vdW-DF3-opt2 gives orthorhombic TiTaCo2Al4 (space group Pmm2, No. 25) ((010)-plane biaxial strain: +1.5%) a DOS near EF (about ±0.2 eV) of 0.468 states/eV per atom. GGA-PBEsol gives trigonal MgPd3Cu2 (space group P-3m1, No. 164) a DOS near EF (about ±0.2 eV) of 0.217 states/eV per atom, a polycrystalline shear modulus in the Voigt-Reuss-Hill approximation of 53.23 GPa, an isotropic Young's modulus in the Voigt–Reuss–Hill (VRH) scheme of 143.2 GPa, a C11 of 260.6 GPa, a C12 of 115.7 GPa and a C13 of 91.97 GPa. AM05 gives monoclinic Pd3IrGe4 (space group C2/m, No. 12) (fixed Co3IrGe4 cell) a DOS near EF (about ±0.2 eV) of 0.320 states/eV per atom. DFT-LDA predicts that V6Ga2C (space group I4/mmm) (+1.5% biaxial strain in the (100) plane) (remark: doubtful: the cells may differ in a second way, such as a distortion that only some of them made, so their differences needn't come from the stated change) has a DOS near EF (about ±0.2 eV) of 0.755 states/eV per atom. GGA-PBEsol gives Cr3Si-type V3Ge (under +1.12% shear between [001] and [110]) a DOS near EF (about ±0.2 eV) of 1.545 states/eV per atom, a total energy per atom referenced to zero strain of 0.005 meV/atom and a shearing stress (τ) of 0.334 GPa. r²SCAN predicts that hexagonal Sc2ZrO (space group P6_3/mmc, No. 194) has a DOS near EF (about ±0.2 eV) of 0.797 states/eV per atom. GGA-PBEsol predicts that tetragonal CeMnFeGe2 (space group I-4m2, No. 119) (remark: doubtful: the average over energy may be far from the value at the Fermi level itself, and can even change the other way) has a DOS near EF (about ±0.2 eV) of 1.388 states/eV per atom and a spin polarisation of the electronic states near the Fermi level of -5.35 %. HSE gives Ba2Cu3Se2Te2 (space group I4/mmm) (on the lattice of Ba2Ag3Se2Te2) a DOS near EF (about ±0.2 eV) of 0.113 states/eV per atom. r2SCAN+rVV10 gives monoclinic Sc2CoGaGe (space group C2/m, No. 12) a DOS near EF (about ±0.2 eV) of 0.592 states/eV per atom. GGA-PBEsol predicts that orthorhombic FeCo5 (space group Cmmm, No. 65) has a DOS near EF (about ±0.2 eV) of 1.010 states/eV per atom, a spin polarisation of the electronic states near the Fermi level of -64.52 % and a largest atomic spin magnetic moment of 2.542 μ_B. vdW-DF-cx predicts that tetragonal RhPd8 (space group I4/mmm, No. 139) ((001)-plane biaxial strain: +2.25%) has a DOS near EF (about ±0.2 eV) of 2.209 states/eV per atom. r²SCAN gives hexagonal Ti6IrS2 (space group P-62m, No. 189) a DOS near EF (about ±0.2 eV) of 0.530 states/eV per atom. vdW-DF-cx gives PdCoO2 delafossite (under +3.6% shear between [1-100] and [0001]) a DOS near EF (about ±0.2 eV) of 0.216 states/eV per atom and a mean Fermi velocity ⟨vF⟩ of 4.069 10⁵ m/s. AM05 predicts that tetragonal TaCo3 (space group I4/mmm, No. 139) (fixed TaIr3 cell) has a DOS near EF (about ±0.2 eV) of 1.283 states/eV per atom, a spin polarisation of the electronic states near the Fermi level of -71.36 % and a largest atomic spin magnetic moment of 1.223 μ_B. optB88-vdW gives Co4PdCu (space group P-6) a DOS near EF (about ±0.2 eV) of 0.956 states/eV per atom, a spin polarisation of the electronic states near the Fermi level of -71.66 % and a largest atomic spin magnetic moment of 1.678 μ_B. r2SCAN+SOC gives Hf2NbMo3 (space group R-3m) (-2% biaxial strain in the (0001) plane) a DOS near EF (about ±0.2 eV) of 0.560 states/eV per atom. GGA-PBEsol predicts that tetragonal Zr2FeCo (space group P4/mmm, No. 123) has a DOS near EF (about ±0.2 eV) of 0.773 states/eV per atom, a mean Fermi velocity ⟨vF⟩ of 3.473 10⁵ m/s, a spin polarisation of the electronic states near the Fermi level of 27.60 %, a largest atomic spin magnetic moment of 0.727 μ_B, an E_MAE (easy axis > 0) of 0.002 meV/atom and a MAE density (easy axis if positive) of 0.019 MJ/m³. DFT-LDA predicts that monoclinic Hf4Ir3Au (space group Pm, No. 6) has a DOS near EF (about ±0.2 eV) of 0.643 states/eV per atom. DFT-LDA gives IrSnSe4 (space group P2/m) a DOS near EF (about ±0.2 eV) of 0.421 states/eV per atom. HSE gives orthorhombic ZrTi5AlAs2 (space group Amm2, No. 38) a DOS near EF (about ±0.2 eV) of 0.264 states/eV per atom. DFT-LDA gives Ta5NbSi4 (space group P4/m) a DOS near EF (about ±0.2 eV) of 0.607 states/eV per atom. PBEsol+SOC gives EuPo (space group Fm-3m) a DOS near EF (about ±0.2 eV) of 1.859 states/eV per atom, a largest atomic spin magnetic moment of 6.588 μ_B and a highest atom-resolved orbital moment mL in absolute value of 0.197 μ_B. r²SCAN gives hexagonal V2AlN (space group P6_3/mmc, No. 194) (fixed Ti2AlN cell) a DOS near EF (about ±0.2 eV) of 0.804 states/eV per atom. r²SCAN predicts that rhombohedral In2CO (space group R-3m, No. 166) has a DOS near EF (about ±0.2 eV) of 0.098 states/eV per atom. r²SCAN gives orthorhombic TbPtC2 (space group Amm2, No. 38) (uniaxial strain ε = +2% along [100]) (remark: doubtful: the cells may be in different spin or electronic states, so their differences needn't come from the stated change) a DOS near EF (about ±0.2 eV) of 0.814 states/eV per atom, a mean Fermi velocity ⟨vF⟩ of 1.399 10⁵ m/s, a spin polarisation of the electronic states near the Fermi level of -75.00 % and a largest atomic spin magnetic moment of 5.714 μ_B. HSE predicts that monoclinic Fe5Sn (space group C2/m, No. 12) (FM) has a DOS near EF (about ±0.2 eV) of 0.333 states/eV per atom, a spin polarisation of the electronic states near the Fermi level of -34.37 % and a largest atomic spin magnetic moment of 2.949 μ_B. LDA+U predicts that cubic CdO (space group Fm-3m, No. 225) has a DOS near EF (about ±0.2 eV) of 0.215 states/eV per atom, a mean Fermi velocity ⟨vF⟩ of 2.384 10⁵ m/s, a polycrystalline shear modulus in the Voigt-Reuss-Hill approximation of 51.21 GPa, an isotropic Young's modulus in the Voigt–Reuss–Hill (VRH) scheme of 139.1 GPa, a C11 of 240.4 GPa and a C12 of 124.8 GPa. r²SCAN gives tetragonal TaGeBi (space group P4/nmm, No. 129) (fixed TaGeSb cell) a DOS near EF (about ±0.2 eV) of 0.286 states/eV per atom. r2SCAN+SOC predicts that Ti4CoCu (space group P4/mmm) has a DOS near EF (about ±0.2 eV) of 0.557 states/eV per atom, a largest atomic spin magnetic moment of 1.080 μ_B and a highest atom-resolved orbital moment mL in absolute value of 0.033 μ_B. LDA (VWN) predicts that cubic TiPtNiGa (space group F-43m, No. 216) has a DOS near EF (about ±0.2 eV) of 0.834 states/eV per atom and a mean Fermi velocity ⟨vF⟩ of 2.819 10⁵ m/s. r²SCAN predicts that orthorhombic BaOsN3 (space group Pmc2_1, No. 26) (fixed BaFeN3 cell) has a DOS near EF (about ±0.2 eV) of 0.250 states/eV per atom. SCAN predicts that tetragonal Au5SnSb (space group P4/mmm, No. 123) has a DOS near EF (about ±0.2 eV) of 0.408 states/eV per atom.